Simulation summary

Crystal  Symmetry  Case  Theory  Remark  Result
ZrMoN2  P4/mmm  on the lattice of ZrTiN2  revPBE  -  density of states within about 0.2 eV of the Fermi energy 0.631 states/eV per atom; average vF 5.231 10⁵ m/s
BaCaNb2O6  Fm-3m  on the lattice of BaSrNb2O6  r²SCAN  -  density of states within about 0.2 eV of the Fermi energy 0.260 states/eV per atom; Hill shear modulus 84.12 GPa; E_Hill 217.9 GPa; elastic modulus C11 337.1 GPa; elastic modulus C12 97.88 GPa; elastic modulus C44 66.26 GPa
ZrTi2Cr2N5  R3m  -  r²SCAN  doubtful  density of states within about 0.2 eV of the Fermi energy 0.315 states/eV per atom; spin polarisation near the Fermi level -27.64 %; largest atomic spin magnetic moment 2.601 μB
ThY  Pm-3m  -  LDA+SOC  -  density of states within about 0.2 eV of the Fermi energy 1.643 states/eV per atom; average vF 3.236 10⁵ m/s
Sc4CuAgAl2  P4/mmm  -1% biaxial strain in the (001) plane  DFT-LDA  -  density of states within about 0.2 eV of the Fermi energy 0.874 states/eV per atom; energy relative to the unstrained structure 0.894 meV/atom; average of the two in-plane principal stresses (tension taken as positive) -0.776 GPa
Pb2BiSbS6  C2/m  -  r2SCAN+rVV10  doubtful  density of states within about 0.2 eV of the Fermi energy 0.114 states/eV per atom
Hf2TaS2Se4  -  atomically thin sheet, +1.5% biaxial strain in its plane  GGA-PBE  -  density of states within about 0.2 eV of the Fermi energy 0.329 states/eV per atom
HgSnN2  R3m  -2.4% uniaxial strain along [11-20]  GGA-PBEsol  -  density of states within about 0.2 eV of the Fermi energy 0.227 states/eV per atom; average vF 1.730 10⁵ m/s; energy relative to the unstrained structure 2.028 meV/atom; uniaxial stress (+ tensile, − compressive) -1.753 GPa
tetragonal WSi2  I4/mmm  -  optB88-vdW  -  density of states within about 0.2 eV of the Fermi energy 0.087 states/eV per atom; energy relative to the P6222 phase -68.68 meV/atom
AuGa3  Amm2  -  GGA-PBE  -  density of states within about 0.2 eV of the Fermi energy 0.349 states/eV per atom
Pb5C4Ge  R3m  -  rev-vdW-DF2  -  density of states within about 0.2 eV of the Fermi energy 0.349 states/eV per atom
WCo2  I4/mmm  -  GGA-PBEsol  -  density of states within about 0.2 eV of the Fermi energy 1.394 states/eV per atom; average vF 1.901 10⁵ m/s; largest atomic spin magnetic moment 0.124 μB